First-principles data

Bi incorporated on the Ni sublattice (site 1 of 2) in BaNi4O8 (space group R-3m) (25% Bi substitution) was studied in r2SCAN meta-GGA, where its DOS within ~0.4 eV of EF equals 0.062 states/eV per atom, its spin polarization around the Fermi energy equals 99.55 %, its net magnetic moment of the simulation cell (spin only) equals 3 Bohr magnetons and its largest on-site spin moment equals 0.874 Bohr magnetons.

Mg5YAg6 (space group P2/m) was studied in r2SCAN meta-GGA, where its heat of formation equals -0.21 eV/atom.

Cd incorporated on the In sublattice in InGa5P6 (space group R3) (substituted fraction x = 1/4) was studied in r2SCAN meta-GGA (remark: doubtful), where its substitution energy E_sub equals 1.14 eV.

Within MACE-MPA-0 (machine-learned potential), a neutral N monovacancy (site 2 of 4) in In3N2P (space group P3m1) (relative to the pure elements, supercell of 36 atoms) is found to have a ΔEf of 0.63 eV.

The (110) facet of ScNi5Al4 (space group P4/mmm) (4.1 Å thick film) was studied in PET-OMat-S (machine-learned potential), where its surface energy γ equals 1.45 J/m^2.

Within r2SCAN+rVV10, the (11-20) surface of HfAuIn (space group P-6m2) (4.7 Å film) is found to have a surface energy γ of 1.36 J/m^2.

A neutral Sc monovacancy in Y2ScAu2 (space group P4/mbm) (periodic cell with 30 atoms) was studied in DFT (PBEsol), where its DOS within ~0.4 eV of EF equals 1.101 states/eV per atom.

Pt substituting for Ir in Rb3IrO4 (space group I4/mmm) (1 in 4) was studied in r2SCAN+D3(BJ) (remark: doubtful), where its substitution energy E_sub equals 1.25 eV.